Calculated properties

hydroxylated monoclinic HfO2(-111), with 2.3 terminal OH and 2.3 bridging OH per nm², C atom (bonded to 3 H and O) of intact adsorbed Hf(MeCp)2Me(OMe), coverage 0.76 per nm² by r2SCAN on r2SCAN+rVV10 geometries → Bader charge of C (ground state) 0.51 e, Bader charge of C (with the core hole, counting its charge) -0.58 e, adsorbate's gain of Bader electrons with the core hole (which overstates the charge transfer) 0.14
bare Ru(0001), C atom (in C10H24N3W; bonded to 3 H and C; one of 6 alike) of reacted W(NtBu)2(NMe2)2 (split into C10H24N3W (on Ru) and C2H6N (on Ru)), coverage 0.63 per nm² by r2SCAN on r2SCAN+rVV10 geometries (remark: other products may be lower; a charge-transfer final state, so the main line may lie higher) → Bader charge of C (with the core hole, counting its charge) -1.10 e, adsorbate's gain of Bader electrons with the core hole (which overstates the charge transfer) 0.65
clean Si-Co-Si trilayer-terminated CoSi2(111), C atom (bonded to 3 H and Si; one of 3 alike) of intact adsorbed SiMe3(OH), surface coverage 0.91 nm⁻² by r2SCAN on r2SCAN+rVV10 geometries (remark: the hole is probably overscreened in this small cell) → Bader charge of C (with the core hole, counting its charge) -1.47 e, adsorbate's gain of Bader electrons with the core hole (which overstates the charge transfer) 0.26
bare (110) face of NiAl, C atom (bonded to O and Co; one of 2 alike) of intact adsorbed Co(CO)3(NO), surface coverage 1.08 nm⁻² by r2SCAN on r2SCAN+rVV10 geometries → Bader charge of C (ground state) 1.08 e, Bader charge of C (with the core hole, counting its charge) 0.42 e, adsorbate's gain of Bader electrons with the core hole (which overstates the charge transfer) 0.96, range of the initial-state C 1s shifts over the like atoms (highest less lowest) 0.08 eV
dried a-SiO2 with strained, exposed Si atoms and 1.4 free OH groups per nm², C atom (bonded to 2 H and 2 C; C-C 1.52 to 1.53 Å) of intact adsorbed BuOH, surface coverage 0.69 nm⁻² by r2SCAN on r2SCAN+rVV10 geometries (remark: one small patch, and a learned potential made the glass; the surface is metastable, as it has a lower form) → Bader charge of C (ground state) 0.11 e, Bader charge of C (with the core hole, counting its charge) -1.07 e, adsorbate's gain of Bader electrons with the core hole (which overstates the charge transfer) 0.07
4H-SiC (P63mc), defect pair of interstitial H and a C interstitial, 4H polytype, charge -1, on the C site with 4 Si at 1.88 to 1.90 Å, atom: C with 1 C at 1.47 Å and 3 Si at 1.76 to 1.94 Å, bonded to the defect's own C by DFT (r2SCAN) → Bader charge of C (ground state) -1.98 e, change in the Bader charge of C (from the perfect crystal) 0.75 e
NH2/NH-terminated a-Si3N4 (4.3 NH2 nm⁻², 4.3 NH nm⁻²), C atom (bonded to H, O and C, and to N of the surface) of intact adsorbed MeCHO, surface coverage 0.86 nm⁻² by r2SCAN on r2SCAN+rVV10 geometries (remark: one small patch, and a learned potential made the glass; the surface is metastable, as it has a lower form; at best metastable, as a reacted form is lower) → Bader charge of C (ground state) 0.82 e, Bader charge of C (with the core hole, counting its charge) -0.25 e, adsorbate's gain of Bader electrons with the core hole (which overstates the charge transfer) 0.64
bare NiSi(010), in the setting Pnma, whose b is the shortest axis, C atom (bonded to 2 H, C and Ga; one of 2 alike) of intact adsorbed GaEt3, coverage 0.89 per nm² by r2SCAN on r2SCAN+rVV10 geometries (remark: the thin slab distorts; the surface is metastable, as it has a lower form; partly dissociated, with a bond stretched by over 18%; at best metastable, as a reacted form is lower) → Bader charge of C (ground state) -0.35 e, Bader charge of C (with the core hole, counting its charge) -1.14 e, adsorbate's gain of Bader electrons with the core hole (which overstates the charge transfer) 0.52, range of the initial-state C 1s shifts over the like atoms (highest less lowest) 0.13 eV
pristine monoclinic ZrO2(-111), C atom (in C2H6N; bonded to 3 H and N; 1.5 Å above the adsorbate-free surface's top heavy atom) of the adsorbed product of the step SiMe3(NMe2) → SiMe3* + NMe2*, surface coverage 0.75 nm⁻² by r2SCAN on r2SCAN+rVV10 geometries (remark: the product may have lower forms) → Bader charge of C (ground state) 0.32 e, Bader charge of C (with the core hole, counting its charge) -0.79 e, adsorbate's gain of Bader electrons with the core hole (which overstates the charge transfer) 0.21
bare Mo(110), C atom (bonded to 2 H and 2 C) of intact adsorbed butanal, coverage 0.89 per nm² by r2SCAN on r2SCAN+rVV10 geometries → Bader charge of C (ground state) 0.12 e, Bader charge of C (with the core hole, counting its charge) -1.06 e, adsorbate's gain of Bader electrons with the core hole (which overstates the charge transfer) 0.44
bare Si(100), with buckled dimers (p(2×2)), C atom (in C5MoO5; bonded to O and Mo; one of 5 alike) of reacted Mo(CO)6 (split into C5MoO5 (on Si) and CO (on Si)), coverage 0.85 per nm² by r2SCAN on r2SCAN+rVV10 geometries (remark: other products may be lower) → Bader charge of C (ground state) 0.88 e, range of the initial-state C 1s shifts over the like atoms (highest less lowest) 0.55 eV
bare alpha-Al2O3 (0001), C atom (in C3H5O2; bonded to 2 O and C) of reacted EtCOOH (split into C3H5O2 (on Al) and H (on O)), surface coverage 0.73 nm⁻² by r2SCAN on r2SCAN+rVV10 geometries (remark: other products may be lower) → Bader charge of C (ground state) 1.65 e
Ir(111) surface with a 1/4 ML (2×2) oxygen overlayer in fcc hollow sites, C atom (bonded to 3 H and N; C-N 1.35 Å; one of 2 alike) of intact adsorbed ZrCp(NMe2)3, surface coverage 0.98 nm⁻² by r2SCAN on r2SCAN+rVV10 geometries → Bader charge of C (ground state) 0.50 e, Bader charge of C (with the core hole, counting its charge) -0.66 e, adsorbate's gain of Bader electrons with the core hole (which overstates the charge transfer) 0.71, range of the initial-state C 1s shifts over the like atoms (highest less lowest) 0.05 eV
bare (100) face of TiN, C atom (in C4F5; bonded to C and 2 F; one of 2 alike) of reacted hexafluorobutadiene (split into C4F5 (on Ti) and F (on Ti)), surface coverage 0.86 nm⁻² by r2SCAN on r2SCAN+rVV10 geometries (remark: other products may be lower) → Bader charge of C (ground state) 0.80 e, Bader charge of C (with the core hole, counting its charge) 0.12 e, adsorbate's gain of Bader electrons with the core hole (which overstates the charge transfer) 0.76, range of the initial-state C 1s shifts over the like atoms (highest less lowest) 0.19 eV
gaseous tris(dimethylamido)aluminium dimer ([Al(NMe2)3]2), C atom (bonded to 3 H and N; C-N 1.44 Å; one of 8 alike), free molecule by r2SCAN on r2SCAN+rVV10 geometries → Bader charge of C (ground state) 0.42 e, Bader charge of C (with the core hole, counting its charge) -0.74 e, range of the initial-state C 1s shifts over the like atoms (highest less lowest) 0.29 eV
pristine copper (111) substrate, C atom (bonded to 3 H and N; one of 2 alike) of intact adsorbed Me2NNH2, surface coverage 1.14 nm⁻² by r2SCAN on r2SCAN+rVV10 geometries → Bader charge of C (ground state) 0.29 e